| Compound | Functional | Remark | Result |
|---|---|---|---|
| In4Se3(010) on top of PbZrO3(100) | r2SCAN+rVV10 | - | work of separation 0.652 J/m²; shortest distance across 2.20 Å; interface dipole 1.92 eV |
| ZnSnF6(01-12) on top of LiB3O5(210) | r2SCAN+rVV10 | - | work of separation 0.566 J/m²; shortest distance across 1.53 Å; interface dipole 0.659 eV |
| Ni3P(101) on top of AlTaO4(010) | r2SCAN+rVV10 | this method failed a lab check: work of separation | work of separation 1.19 J/m² |
| Ni3N(0001) on top of Sr2TiO4(001) | r2SCAN+rVV10 | this method failed a lab check: work of separation | work of separation 1.23 J/m² |